1. baddeleyite (ZrO2), Zn substitutional on Zr, charge -1, spin 1/2, about C1 symmetry, nucleus: O with 2 Zr at 2.08 to 2.13 Å and 1 O at 2.39 Å, with the most spin: HSE (remark: this charge is never the stable one) ¹⁷O HFC principal value A_ii (lowest in magnitude) 71.9 MHz, ¹⁷O HFC principal value A_ii (second largest in magnitude) 73.9 MHz, principal component of A(¹⁷O) with the largest absolute value -275 MHz, core-polarization contribution to the ¹⁷O isotropic hyperfine coupling constant 99.9 MHz
2. monoclinic HfO2, defect pair of a Sc substitutional on Hf and a C substitutional on O, charge +2, spin 1/2, on the O site with 3 Hf at a mean 2.08 Å, about C1 symmetry, nucleus: O with 4 Hf at 2.11 to 2.29 Å, 2.54 Å from the atom with the most spin: HSE ¹⁷O HFC principal value A_ii (lowest in magnitude) -7.89 MHz, ¹⁷O HFC principal value A_ii (second largest in magnitude) -8.07 MHz, principal component of A(¹⁷O) with the largest absolute value -16.6 MHz, core-polarization contribution to the ¹⁷O isotropic hyperfine coupling constant 1.79 MHz
3. ordered Hf0.5Zr0.5O2 (Pc), defect pair of a N substitutional on O and a Ga substitutional on Hf, polar orthorhombic phase, Hf and Zr in alternate (001) planes, charge -1, spin 1/2, on the O site with 2 Hf and 1 Zr at a mean 2.11 Å, about C1 symmetry, nucleus: O with 2 Hf at 2.03 to 2.16 Å and 1 Zr at 2.16 Å, 2.68 Å from the atom with the most spin: HSE (remark: this charge is never the stable one) ¹⁷O HFC principal value A_ii (lowest in magnitude) -7.93 MHz, ¹⁷O HFC principal value A_ii (second largest in magnitude) -8.03 MHz, principal component of A(¹⁷O) with the largest absolute value -30.5 MHz, core-polarization contribution to the ¹⁷O isotropic hyperfine coupling constant 6.06 MHz
4. β-Ga2O3, defect pair of a S substitutional on O and a Fe substitutional on Ga, charge +2, spin 5/2, on the O site with 3 Ga at a mean 1.91 Å and the Ga site with 6 O at a mean 2.00 Å, about C1 symmetry, nucleus: O with 2 Ga at 1.85 to 1.87 Å and 1 Fe at 1.94 Å, 1.94 Å from the atom with the most spin: HSE ¹⁷O HFC principal value A_ii (lowest in magnitude) -11.5 MHz, ¹⁷O HFC principal value A_ii (second largest in magnitude) -15.4 MHz, principal component of A(¹⁷O) with the largest absolute value -17.7 MHz, core-polarization contribution to the ¹⁷O isotropic hyperfine coupling constant 3.05 MHz
5. alpha-Al2O3 (R-3c), Ru in an interstitial position, charge 0, spin 1, about S6 symmetry, nucleus: O with 4 Al at 1.86 to 2.13 Å and 1 Ru at 2.22 Å, 2.22 Å from the atom with the most spin, mean of 6 alike: HSE (remark: the ground state is unsure) ¹⁷O HFC principal value A_ii (lowest in magnitude) -30.1 MHz, ¹⁷O HFC principal value A_ii (second largest in magnitude) -30.2 MHz, principal component of A(¹⁷O) with the largest absolute value -47.4 MHz, core-polarization contribution to the ¹⁷O isotropic hyperfine coupling constant 3.63 MHz
6. quartz (SiO2) (P3_221), Re substitutional on Si, charge +1, spin 1, about C2 symmetry, nucleus: O with 2 Si at 1.60 to 1.62 Å, 3.99 Å from the atom with the most spin, mean of 2 alike: HSE ¹⁷O HFC principal value A_ii (lowest in magnitude) -0.02 MHz, ¹⁷O HFC principal value A_ii (second largest in magnitude) -0.08 MHz, principal component of A(¹⁷O) with the largest absolute value -1.08 MHz, core-polarization contribution to the ¹⁷O isotropic hyperfine coupling constant 0.17 MHz
7. periclase (MgO), Rh substitutional on Mg, charge +2, spin 1/2, about D4h symmetry, nucleus: O with 1 Rh at 2.04 Å and 5 Mg at 2.13 to 2.22 Å, 2.04 Å from the atom with the most spin, mean of 2 alike: HSE ¹⁷O HFC principal value A_ii (lowest in magnitude) 1.40 MHz, ¹⁷O HFC principal value A_ii (second largest in magnitude) -1.64 MHz, principal component of A(¹⁷O) with the largest absolute value -1.64 MHz, core-polarization contribution to the ¹⁷O isotropic hyperfine coupling constant -1.69 MHz
8. rutile SnO2 (P4_2/mnm), Hg substitutional on Sn, charge +1, spin 1/2, about C2h symmetry, nucleus: O with 2 Sn at 2.03 to 2.04 Å and 1 Hg at 2.21 Å, with the most spin, mean of 2 alike: HSE ¹⁷O HFC principal value A_ii (lowest in magnitude) -8.01 MHz, ¹⁷O HFC principal value A_ii (second largest in magnitude) -9.41 MHz, principal component of A(¹⁷O) with the largest absolute value -158 MHz, core-polarization contribution to the ¹⁷O isotropic hyperfine coupling constant 42.5 MHz
9. wurtzite ZnO (P63mc), Cr on Zn's site, charge +1, spin 3/2, about Cs symmetry, nucleus: O with 1 Cr at 1.89 Å and 3 Zn at 2.04 Å, 1.89 Å from the atom with the most spin: HSE ¹⁷O HFC principal value A_ii (lowest in magnitude) 0.07 MHz, ¹⁷O HFC principal value A_ii (second largest in magnitude) -1.63 MHz, principal component of A(¹⁷O) with the largest absolute value 8.21 MHz, core-polarization contribution to the ¹⁷O isotropic hyperfine coupling constant 0.43 MHz
10. ZrSiO4 (I41/amd), La on Zr's site, charge 0, spin 1/2, about C1 symmetry, nucleus: O with 1 Si at 1.66 Å and 2 Zr at 2.21 to 2.30 Å, 2.27 Å from the atom with the most spin: HSE (remark: the defect's images may have set the spin's place) ¹⁷O HFC principal value A_ii (lowest in magnitude) 2.91 MHz, ¹⁷O HFC principal value A_ii (second largest in magnitude) 4.39 MHz, principal component of A(¹⁷O) with the largest absolute value -166 MHz, core-polarization contribution to the ¹⁷O isotropic hyperfine coupling constant 47.8 MHz
11. zircon-type HfSiO4, Co substitutional on Hf, charge -1, spin 2, about C2v symmetry, nucleus: O with 1 Si at 1.62 Å, 1 Hf at 2.10 Å and 1 Co at 2.12 Å, 2.12 Å from the atom with the most spin, mean of 2 alike: HSE ¹⁷O HFC principal value A_ii (lowest in magnitude) -6.93 MHz, ¹⁷O HFC principal value A_ii (second largest in magnitude) -7.52 MHz, principal component of A(¹⁷O) with the largest absolute value -24.9 MHz, core-polarization contribution to the ¹⁷O isotropic hyperfine coupling constant 4.36 MHz
12. alpha-quartz GeO2, defect pair of a Hf substitutional on Ge and a Hf substitutional on Ge, charge +1, spin 1/2, about C1 symmetry, nucleus: O with 1 Ge at 1.73 Å and 1 Hf at 1.92 Å, 2.68 Å from the atom with the most spin: HSE (remark: a lower, rearranged state exists) ¹⁷O HFC principal value A_ii (lowest in magnitude) 2.92 MHz, ¹⁷O HFC principal value A_ii (second largest in magnitude) 3.24 MHz, principal component of A(¹⁷O) with the largest absolute value -16.7 MHz, core-polarization contribution to the ¹⁷O isotropic hyperfine coupling constant 5.41 MHz
13. InGaZnO4 (P2/m), defect pair of a Mg substitutional on Zn and a Li substitutional on Zn, Ga and Zn ordered in rows, charge 0, spin 1/2, about C1 symmetry, nucleus: O with 2 Ga at 1.86 to 2.11 Å and 2 Zn at 2.03 to 2.04 Å, 2.65 Å from the atom with the most spin: HSE ¹⁷O HFC principal value A_ii (lowest in magnitude) 3.97 MHz, ¹⁷O HFC principal value A_ii (second largest in magnitude) 4.18 MHz, principal component of A(¹⁷O) with the largest absolute value -24.6 MHz, core-polarization contribution to the ¹⁷O isotropic hyperfine coupling constant 7.85 MHz